At the HSE06 level, InPrRa$_{2}$Se$_{5}$ in Cmc2$_{1}$, No. 36 (remark: 4f levels left out) shows a calculated electronic band gap of 1.85 eV. At the r²SCAN level, AlTa$_{2}$C MAX phase shows a total magnetic moment per atom of 0.00 μB per atom. According to ensemble Monte Carlo (on r2SCAN's valleys corrected by HSE06), chalcopyrite CuGaTe2 in I-42d (bands: hse06, direction: fastest, kelvin: 300, field: 100, length: 50) has an electron peak velocity v$_{peak}$ of 0.87 10⁷ cm/s, a field strength at which the electron drift velocity rises to 90% of its maximum of 2.5 kV/cm, an electric field at peak electron drift velocity of 3.5 kV/cm, an electron drift velocity reduction from E$_{peak}$ to 2E_peak of 22 %, an electron drift velocity v$_{d}$ at E = 100 kV/cm of 0.38 10⁷ cm/s and an average energy per electron in an electric field of 100 kV/cm of 0.400 eV. At the phonons at Γ and the response to a field (r2SCAN) level, Zn$_{4}$CdSe$_{4}$S in I$\bar{4}$, No. 82 (temperature: 600, bands: hse06, carriers: electrons, doping: 19) shows an ε$_{static}$ as supplied to AMSET of 9.6 and an effective polar phonon frequency in energy units of 31 meV. According to G0W0 from r2SCAN, with spin-orbit coupling where it matters, averaged at 300 K, over all directions, NbTiBiO$_{6}$ in P1, No. 1 has an average electron effective mass (G0W0) of 1.274 mₑ. At the r2SCAN, from the elastic constants level, LuYO$_{4}$ in Cm, No. 8 shows a longitudinal sound velocity v$_{l}$ (polycrystalline average) of 5.94 km/s, a S-wave velocity V$_{S}$ of the polycrystalline aggregate of 3.07 km/s and a Debye characteristic temperature from elastic data of 436 K. At the r2SCAN+U level, MoCa$_{2}$O$_{4}$ in Pbca, No. 61 shows a total magnetic moment per atom of 0.00 μB per atom. According to Boltzmann equation in r2SCAN+U, MoMn$_{2}$CaBa$_{4}$O$_{12}$ in R3m, No. 160 (remark: without scattering by spins) has a κ$_{lat}$ anisotropy (most conductive over least conductive direction) at room temperature calculated with r2SCAN+U of 1.02, a lowest directional κ$_{L}$ at room temperature (r²SCAN+U) of 1.20 W/(m·K) and a r2SCAN+U BTE lattice thermal conductivity κ$_{lat}$ at room temperature, averaged over x, y and z of 1.21 W/(m·K).